{"compound": "Y2NbRu2", "space_group": "C2/c", "method": "the learned potential PET-MAD, at its own relaxed structure and not DFT's", "equilibrium volume predicted by a machine-learned interatomic potential [Å3/atom]": 21.47, "ML-potential energy of formation for structures optimised with the same potential [eV atom⁻¹]": -0.324, "machine-learned force field energy above the hull of competing phases at MLFF-optimised geometries [meV atom⁻¹]": 59}